Simulation summary

crystal & symmetry & case & theory & calculated energy band gap [eV] \\
\hline
strontium bismuth selenide (SrBi2Se4) & No. 62 & - & r2SCAN+rVV10 & 1.49 \\
LiLaAg15Ga8Al7Se32 & P2 & - & HSEsol & 1.87 \\
distorted perovskite CaHfS3 & - & - & hybrid DFT (HSE06) & 1.49 \\
barium hafnium antimonide (BaHfSb2) & No. 166 & - & hybrid DFT (HSE06) & 0.00 \\
lithium magnesium gallium telluride (LiMg2GaTe4) & No. 121 & start: r²SCAN & GW (G0W0@r2SCAN) & 3.30 \\
tetragonal SrMoO4 & - & - & hybrid DFT (HSE06) & 5.23 \\
SrYScHf2N5 & No. 160 & - & DFT (r2SCAN) & 0.00 \\
Rb2Si3O7 & R-3m & - & hybrid DFT (HSE06) & 6.76 \\
Ca3Mg2As2Te2 & P-3m1 & - & hybrid DFT (HSE06) & 2.02 \\
Cs2P2S6 & No. 71 & start: r²SCAN & GW (G0W0@r2SCAN) & 4.15 \\
scandium beryllium aluminum carbide (ScBeAlC2) & No. 156 & - & hybrid DFT (HSE06) & 1.02 \\
Cs2WO(O2)F4 & No. 2 & - & hybrid DFT (HSE06) & 5.01 \\